formula  symmetry  functional  magnetic moment [μ_B/atom]
LuOSe  C2/m  r2SCAN meta-GGA  0.00
PdS  P4₂/mmc  r2SCAN meta-GGA  0.00